The reaction O-H* + RuCp2 → O-Ru(C5H5)* + CpH (RuCp2 = bis(cyclopentadienyl)ruthenium) at a full inhibitor layer of acetic acid (bound by AcOH + OH* → C2H3O2* + H2O; 3.4 per nm²) on non-crystalline SiO₂ with 4.1 surface OH groups per square nanometer (1.45 nm² cell) was studied in r2SCAN+rVV10 (remark: an unconfirmed saddle; one patch of a glass that a learned potential made; the slab has a lower form), where its Bader charge on the reacting O atom in the transition state equals -1.48 e, its Bader charge on the reacting H atom in the transition state equals 0.49 e, its Bader charge on the reacting Ru atom in the transition state equals 0.87 e and its Bader charge on the reacting C atom in the transition state equals -0.21 e.